Simulation summary

Compound & Space group & Case & Method & Result & experiment \\
\hline
In11VMo12O48 & Cmmm & - & HSE06 & theoretical density 6.31 g cm⁻³; decomposition energy ΔEd (compound minus competing phases) 15 meV atom⁻¹ & - \\
AlTi7N8 & Fm-3m & - & r2SCAN & theoretical density 5.26 g cm⁻³; decomposition energy ΔEd (compound minus competing phases) 72 meV atom⁻¹; E_coh 6.50 eV per atom; DOS at the Fermi level 0.42 per eV per atom & - \\
Tb4Mg2Pd4H & Amm2 & NM calculation & r2SCAN & theoretical density 8.19 g cm⁻³; DOS at the Fermi level 0.698 per eV per atom & - \\
BaRu6O12 & P4/n & - & r2SCAN & theoretical density 6.73 g cm⁻³; decomposition energy ΔEd (compound minus competing phases) 13 meV atom⁻¹; E_coh 5.26 eV per atom; DOS at the Fermi level 0.30 per eV per atom & - \\
BaLaSn & I4/mmm & - & r2SCAN & theoretical density 5.41 g cm⁻³; decomposition energy ΔEd (compound minus competing phases) 30 meV atom⁻¹; E_coh 3.80 eV per atom; DOS at the Fermi level 0.50 per eV per atom & - \\
HgNi7Al16O32 & Cm & - & r²SCAN+U & theoretical density 4.79 g cm⁻³; decomposition energy ΔEd (compound minus competing phases) 68 meV atom⁻¹ & - \\
Bi2MoO6 & Cmce & - & r²SCAN+rVV10 & theoretical density 8.55 g cm⁻³; decomposition energy ΔEd (compound minus competing phases) 53 meV atom⁻¹; E_coh 4.88 eV per atom & Bi2MoO6 (koechlinite, Pca21): density = 8.28 g/cm³ (X-ray density) \\
Ca2MnO4 (dicalcium manganate) & Cmce & - & r²SCAN+rVV10 & theoretical density 4.16 g cm⁻³; decomposition energy ΔEd (compound minus competing phases) -13 meV atom⁻¹; E_coh 5.63 eV per atom & Ca2MnO4 (K2NiF4 type, I4/mmm): density = 4.067 g/cm³ (powder, 298 K, from measured lattice constants, X-ray density) \\
Sb2TeSe2 & R3m & - & optB86b-vdW & theoretical density 6.08 g cm⁻³; decomposition energy ΔEd (compound minus competing phases) -2 meV atom⁻¹ & - \\
YNi2 & Fd-3m & - & r2SCAN & theoretical density 7.59 g cm⁻³; decomposition energy ΔEd (compound minus competing phases) 5 meV atom⁻¹; E_coh 4.84 eV per atom; DOS at the Fermi level 0.39 per eV per atom & - \\
RbCuTe3 & P-1 & - & r²SCAN+rVV10 & theoretical density 5.44 g cm⁻³; decomposition energy ΔEd (compound minus competing phases) 49 meV atom⁻¹; E_coh 2.92 eV per atom & - \\
MgAl2C2 & P-3m1 & - & r2SCAN & theoretical density 3.08 g cm⁻³; E_coh 4.59 eV per atom & - \\
Zr3C2 & R-3m & - & PBEsol & theoretical density 6.48 g cm⁻³; decomposition energy ΔEd (compound minus competing phases) 41 meV atom⁻¹; DOS at the Fermi level 0.35 per eV per atom & - \\
corundum-type Ti2O3 & R-3c & - & r²SCAN+rVV10 & theoretical density 4.66 g cm⁻³; decomposition energy ΔEd (compound minus competing phases) 19 meV atom⁻¹; E_coh 6.90 eV per atom & density = 4.6 g/cm³ (trigonal), cohesive energy = 6.641 eV per atom (heats of formation) \\
LaMg2Pd & Cmcm & - & r2SCAN & theoretical density 5.15 g cm⁻³; decomposition energy ΔEd (compound minus competing phases) -29 meV atom⁻¹; E_coh 3.41 eV per atom; DOS at the Fermi level 0.52 per eV per atom & - \\
BaCu5P3 & Cmcm & - & r2SCAN & theoretical density 6.47 g cm⁻³; decomposition energy ΔEd (compound minus competing phases) 17 meV atom⁻¹; E_coh 3.95 eV per atom; DOS at the Fermi level 0.36 per eV per atom & - \\